Ag3AsS4 (silver thioarsenate) (I-42m, no. 121); DFT (r2SCAN) (remark: doubtful); hole mass (harmonic mean over directions): 0.917 m_e
BeCd3S4 (P-43m); HISS; calculated band gap: 3.23 eV